Task: estimate the r2SCAN+U result for Fe4 Mg1 O5 (C2221, orthorhombic).
Answer: G 33 GPa and modulus of elasticity in tension 91 GPa

Task: estimate the r2SCAN result for Nb1 Pt3 (Pm-3m, cubic).
Answer: computed electronic band gap 0.0 eV

Q: What does DD-r2SCANH with spin-orbit coupling give for bismuth trioxide (Bi2O3) (C2/c, monoclinic)?
A: The difference between the lowest direct and fundamental band gaps (E_dir − Eg) in DD-r2SCANH is 0.08 eV.

Task: estimate the r2SCAN+U result for B2 Cr1 H2 Li1 O6 (C2/c, monoclinic).
Answer: bulk modulus 132 GPa

Q: What does r2SCAN give for Fe3 Ni4 Zn1 (P4/mmm, tetragonal)?
A: The mass density is 8.56 g/cm^3, the energy relative to competing phases is 27 meV/atom, the cohesive energy per atom is 4.38 eV per atom and the density of states at the Fermi energy is 0.52 per eV per atom.

Q: What does r2SCAN give for tantalum mononitride (TaN) (C2/m, monoclinic) (without spin polarization)?
A: The mass density is 14.22 g/cm^3, the cohesive energy per atom is 7.59 eV per atom and the density of states at the Fermi energy is 0.298 per eV per atom.
When TaN (hexagonal, P-62m) is measured, the cohesive energy is 7.8 eV per atom (atomization enthalpy at 298 K, thermochemical cycle). When TaN (phase not stated) is measured, the density is 14.4 g/cm³.

Task: estimate the r2SCAN+rVV10 result for Cr2 Mg2 S5 (P-6m2, hexagonal).
Answer: enthalpy of formation -1.2 eV per atom

Q: What does optB86b-vdW give for Cr4Pd (I4/m)?
A: The largest atom-resolved magnetic moment is 1.55 μ_B, the spontaneous magnetization is 0.00 T, the magnitude of the spin polarization at the Fermi level is 0.00 % and the magnetic energy difference ΔE = E_other − EFM (lowest-energy other order) is -45 meV per magnetic atom.